Simulation summary

We ran r²SCAN on a N_{i}[0] center in ScAl5N6 (space group P3m1, #156) (relative to the pure elements, supercell of 48 atoms) and found that its defect formation enthalpy ΔH_f is 3.55 eV.
We ran MACE-MPA-0 (machine-learned potential) on a neutral Al vacancy (site 4 of 4) in Al4AsSb3 (space group P3m1) (72-atom cell, from the pure elements) and found that its defect formation enthalpy ΔH_f is 1.52 eV.